Simulation summary

Q: What does r2SCAN give for WMnCo2 in Cmcm, #63?
A: The net magnetic moment is 1.70 μB/atom.

Task: estimate the r2SCAN result for a (210)-oriented Ca2B6O11 surface in P4bm, #100.
Answer: surface energy 0.68 J/m2

Task: estimate the r2SCAN result for MnAs2 in Pnnm, #58.
Answer: density 6.13 g/cm³, energy above competing phases 21 meV/atom, cohesive energy 3.27 eV/atom and states at Fermi level 0.31 per eV per atom

Q: What does HSE06 give for corundum-type Ti2O3 in R-3c?
A: The formation energy is -3.06 eV/atom.
As measured, it has a formation enthalpy of -1520.9 kJ/mol, or -3.1526 eV/atom (β, 298 K).

Q: What does r²SCAN+rVV10 give for Ta2Bi2O in P1, #1?
A: The formation energy is -0.78 eV/atom.

Task: estimate the r²SCAN+rVV10 result for Cd5Te4Se in P3m1, #156.
Answer: bulk modulus 44 GPa

Task: estimate the r2SCAN result for V5Ni in Cmcm, #63.
Answer: formation energy -0.08 eV/atom

Task: estimate the r2SCAN result for LiMg2CoFeS5 in C2.
Answer: density 2.67 g/cm³, energy above competing phases 54 meV/atom and cohesive energy 4.02 eV/atom